Simulation summary

GGA-PBEsol gives orthorhombic La2AlSi (space group Amm2, no. 38) a DOS near EF (about ±0.2 eV) of 0.933 states/eV per atom, an average vF of 2.602 10⁵ m/s, a G_VRH of 22.32 GPa, an E_Hill of 59.24 GPa, a direction-averaged ωp of 3.054 eV and a product of resistivity and electron mean free path, averaged over directions of 17.01 10⁻¹⁶ Ω m².
GGA-PBEsol gives ThCr2Si2-type SrCo2Si2 (space group I4/mmm) (+1% biaxial strain in the (001) plane) a DOS near EF (about ±0.2 eV) of 0.529 states/eV per atom, an energy difference ΔE with respect to the unstrained lattice of 2.199 meV per atom and a direction-averaged in-plane stress σip (positive for tension) of 2.004 GPa.
GGA-PBEsol gives tetragonal ErFe2Si2 (space group I4/mmm, no. 139) (under biaxial strain of +1% in the (001) plane) (remark: doubtful) a DOS near EF (about ±0.2 eV) of 2.151 states/eV per atom and an energy difference ΔE with respect to the unstrained lattice of -18.09 meV per atom.
DFT-LDA predicts that cubic ZrTaMo2 (space group Fm-3m, no. 225) (keeping the ZrTaNb2 lattice) has a DOS near EF (about ±0.2 eV) of 1.239 states/eV per atom and an average vF of 5.044 10⁵ m/s.
SOGGA gives TaO (space group R-3m) a DOS near EF (about ±0.2 eV) of 0.422 states/eV per atom and an average vF of 7.910 10⁵ m/s.
HSEsol gives rock-salt ZrN (space group Fm-3m) (+3% biaxial strain in the (111) plane) a DOS near EF (about ±0.2 eV) of 0.275 states/eV per atom and an average vF of 11.89 10⁵ m/s.
GGA-PBEsol predicts that Cd5SSe2Te2 (space group R3m) has a DOS near EF (about ±0.2 eV) of 0.227 states/eV per atom.
PBEsol+SOC predicts that LaYAuZn (space group F-43m) has a DOS near EF (about ±0.2 eV) of 0.873 states/eV per atom, an average vF of 3.763 10⁵ m/s, a G_VRH of 23.34 GPa, an E_Hill of 63.17 GPa, a C11 of 95.64 GPa and a C12 of 59.83 GPa.
r²SCAN predicts that tetragonal LaSc2Zn (space group P4mm, no. 99) has a DOS near EF (about ±0.2 eV) of 1.385 states/eV per atom, an average vF of 1.841 10⁵ m/s, a direction-averaged ωp of 2.680 eV, a bare in-plane plasma frequency ωp,ab of 2.883 eV, a c-axis Drude plasma frequency of 2.219 eV and a product of resistivity and electron mean free path, averaged over directions of 17.39 10⁻¹⁶ Ω m².
r2SCAN+rVV10 gives rhombohedral LuLaC2 (space group R-3m, no. 166) a DOS near EF (about ±0.2 eV) of 1.202 states/eV per atom.
HSE12s gives orthorhombic Sc2TiS4 (space group Cmmm, no. 65) (remark: doubtful: a missing or small moment may come from starting with too little spin, or none) a DOS near EF (about ±0.2 eV) of 0.330 states/eV per atom.
HSEsol+SOC gives V6GaSb (space group Pm-3) (on the lattice of V6SnSb) a DOS near EF (about ±0.2 eV) of 0.952 states/eV per atom.
WC predicts that tetragonal HfPd6Zn (space group P4/mmm, no. 123) (under biaxial strain of +0.75% in the (001) plane) has a DOS near EF (about ±0.2 eV) of 0.826 states/eV per atom.
GGA-PBEsol predicts that tetragonal Mg2Hf2Ti (space group I4/mmm, no. 139) has a DOS near EF (about ±0.2 eV) of 0.684 states/eV per atom, a G_VRH of 43.09 GPa, an E_Hill of 107.6 GPa, a C11 of 163.2 GPa, a C12 of 17.06 GPa and a C13 of 45.06 GPa.
DFT-LDA predicts that cubic ScLiZnAl (space group F-43m, no. 216) has a DOS near EF (about ±0.2 eV) of 0.372 states/eV per atom and an average vF of 5.738 10⁵ m/s.
BLYP predicts that Y3IrZn2 (space group P4/mmm) has a DOS near EF (about ±0.2 eV) of 0.681 states/eV per atom.
MS2 gives SrAuZn2Ge (space group I4mm) a DOS near EF (about ±0.2 eV) of 0.309 states/eV per atom.
r2SCAN+SOC gives HfAuAl (space group P63/mmc) (on the lattice of NbAuAl) a DOS near EF (about ±0.2 eV) of 0.694 states/eV per atom.
AM05 gives cubic IrAgCuGa (space group F-43m, no. 216) a DOS near EF (about ±0.2 eV) of 0.372 states/eV per atom and an average vF of 7.309 10⁵ m/s.
HISS gives tetragonal Zr2Ga (space group I4/mcm, no. 140) a DOS near EF (about ±0.2 eV) of 0.763 states/eV per atom.
MVS predicts that cubic TiTaMoRh (space group F-43m, no. 216) (remark: doubtful) has a DOS near EF (about ±0.2 eV) of 0.441 states/eV per atom.
HSE gives monoclinic CoSi (space group C2/m, no. 12) a DOS near EF (about ±0.2 eV) of 0.458 states/eV per atom and an average vF of 5.924 10⁵ m/s.
r2SCAN+rVV10 gives tetragonal CuO (space group P42/mmc, no. 131) (under biaxial strain of +4.5% in the (100) plane) a DOS near EF (about ±0.2 eV) of 0.566 states/eV per atom, an average vF of 2.886 10⁵ m/s, an energy difference ΔE with respect to the unstrained lattice of 40.97 meV per atom and a direction-averaged in-plane stress σip (positive for tension) of 13.60 GPa.
HSE03 predicts that YScCu2Ga2 (space group P-3m1) has a DOS near EF (about ±0.2 eV) of 0.358 states/eV per atom.
AM05 gives monoclinic Ta2Nb4CN2 (space group C2, no. 5) a DOS near EF (about ±0.2 eV) of 0.329 states/eV per atom.
HSE predicts that tetragonal NbVAl2 (space group I4/mmm, no. 139) has a DOS near EF (about ±0.2 eV) of 0.427 states/eV per atom and an average vF of 5.719 10⁵ m/s.
HSE predicts that monoclinic InGa2BSb4 (space group Pm, no. 6) ((001)-plane biaxial strain: +3%, cell clamped out of plane) (remark: doubtful: the average over energy may be far from the value at the Fermi level itself, and can even change the other way) has a DOS near EF (about ±0.2 eV) of 0.025 states/eV per atom.
HISS predicts that tetragonal CuSiP2 (space group P-4m2, no. 115) has a DOS near EF (about ±0.2 eV) of 0.264 states/eV per atom and an average vF of 6.101 10⁵ m/s.
HSE12s gives hexagonal ReAlB4 (space group P6/mmm, no. 191) a DOS near EF (about ±0.2 eV) of 0.233 states/eV per atom, a G_VRH of 123.5 GPa, an E_Hill of 322.0 GPa, a C11 of 630.6 GPa, a C12 of 198.9 GPa and a C13 of 71.21 GPa.
GGA-PBEsol predicts that trigonal Hf3Pt2 (space group P-3m1, no. 164) has a DOS near EF (about ±0.2 eV) of 0.942 states/eV per atom, a G_VRH of 24.43 GPa, an E_Hill of 69.37 GPa, a C11 of 203.1 GPa, a C12 of 157.3 GPa and a C13 of 118.5 GPa.
HSE12s gives hexagonal Ti2AlN (space group P63/mmc, no. 194) ([0001], [11-20] shear strain component = +3.38%) a DOS near EF (about ±0.2 eV) of 0.366 states/eV per atom, an energy difference ΔE with respect to the unstrained lattice of 6.553 meV per atom and a σ_shear of 4.866 GPa.
optB88-vdW predicts that tetragonal V3Mo5 (space group P4/mmm, no. 123) (under 4 GPa pressure) (remark: doubtful: the average over energy may be far from the value at the Fermi level itself, and can even change the other way) has a DOS near EF (about ±0.2 eV) of 0.565 states/eV per atom.